Within optB86b-vdW, Ge3Te4 (R-3m) is found to have an E_f of -0.06 eV/atom.